HSE06 predicts that Pt_i in c-silicon (charge +1, spin 1/2, about C2h symmetry, nucleus: Si with 4 Si at 2.32 to 2.36 Å, 2.32 Å from the atom with the most spin, mean of 2 alike) (remark: probably depends on the cell's size; the isotropic part lacks core polarization) has an isotropic hyperfine interaction with the ²⁹Si nucleus of 4.53 MHz and an anisotropic HF interaction constant b for ²⁹Si (defined by A∥ = a + 2b) of -0.76 MHz.